TiNiCu (Pnma)
functional: r2SCAN
EFG Vzz (Ti): 1.55 ×10²¹ V/m²
EFG asymmetry (Ti): 0.51
Ti quadrupolar coupling constant CQ (absolute value): 9.23 MHz
highest Ti NQR frequency: 1.92 MHz
EFG Vzz (Ni): -3.31 ×10²¹ V/m²
EFG asymmetry (Ni): 0.32

Y2Co3Ga (#194)
functional: r2SCAN
Curie temperature (Tc): 849 K
mean-field critical temperature: 1460 K
asymptotic Curie temperature: 1460 K
spin wave (SW) bandwidth WSW: 860 meV

AuIn3O6 (#2)
functional: r2SCAN
DOS effective mass md* of the conduction band: 0.24 m_0
300 K effective density of conduction-band states NC: 3e+18 per cm³
E_CB2 − E_CB1: 1.05 eV
effective mass of a hole (m*h): 1.6 m_0
effective hole mass for density of states calculations: 2.1 m_0
NV (300 K): 7.5e+19 per cm³

SrRh2PdGa4 (#166)
functional: r2SCAN
atomic volume: 18.1 Å³/atom